Simulation summary

Hf2Ge [I4/mcm] was studied in PBEsol, where its phonon-limited (1/ρ)(dρ/dT) at room temperature equals 0.36 % per K.